First-principles data

SOGGA gives Zn2Ir2TiHfMg2 (space group P-4m2) a formation energy of -0.4 eV/atom.

r2SCAN+rVV10 gives MoWSnS6 (space group P3m1) a formation energy of -0.6 eV/atom.

PET-MAD-S 1.6 (machine-learned potential) gives Mo2As3 (space group C2/m) (biaxial ε∥ = +0.8%, (001) plane) a volume of 18 Å³/atom.

hybrid DFT (HSE06) gives Cd4MgS4Te (space group R3m) (+2.4% strain applied along the [0001] axis) a volume of 27 Å³/atom.

hybrid DFT (HSE06) gives ZrPbO3 (space group Amm2) (+0.75% strain applied along the [001] axis) a longest distance from Zr to its first shell of neighbours of 2.230 Å and a mean transverse strain of -0.175 %.

rev-vdW-DF2 gives Pt5Se6Te4 (space group P-3m1) (+1.5% strain applied along the [1-100] axis) a density of states within about 0.4 eV of the Fermi level of 0.359 states/eV per atom.

CHGNet 0.3.0 (machine-learned potential) predicts that Al2TiSr3O9 (space group P-3m1) (+1% strain applied along the [0001] axis) has an energy relative to the unstrained cell of 0.648 meV/atom and a uniaxial stress, positive in tension of 1.827 GPa.

DFT-PBEsol predicts that Cr2V5Mn (space group I4/mmm) (lattice parameters set to TiV5Cr2 values) has a net magnetic moment of 0.0 μB/atom.

DFT-PBEsol gives PtLi2H6 (space group Fm-3m) a shear modulus (Hill average) of 27.10 GPa, a Young's modulus (Hill average) of 64.77 GPa, an elastic constant C11 of 65.17 GPa, an elastic constant C12 of 20.51 GPa and an elastic constant C44 of 30.84 GPa.

MS-PBEl predicts that Mg5Zr3 (space group I4/mmm) (-4.5% biaxial strain in the (001) plane, other dimensions held) has a calculated band gap of 0.0 eV.

DFT-PBEsol predicts that PbAg4 (space group R-3m) has a lowest optical phonon at the zone centre (negative if imaginary) of 26.94 cm⁻¹.

DFT (LDA) gives AlInAu2Y (space group P4/nmm) a calculated band gap of 0.0 eV.

hybrid DFT (HSE06) predicts that NbTaSrBa3O9 (space group P3m1) has a volume of 16 Å³/atom.

DFT-PBEsol gives Y2AsSb (space group P63/mmc) a density of states within about 0.4 eV of the Fermi level of 0.261 states/eV per atom.

SevenNet-0 (machine-learned potential) predicts that Li3AgF6 (space group R3) has an elastic constant C44 of 12.78 GPa, a Poisson's ratio (Hill average) of 0.358, a longitudinal speed of sound in a polycrystal of 4.446 km/s, a transverse speed of sound in a polycrystal of 2.091 km/s and an elastic Debye temperature of 313.4 K.

TASK gives layered hexagonal MoMgN2 a mean electron effective mass of 0.56 m_e.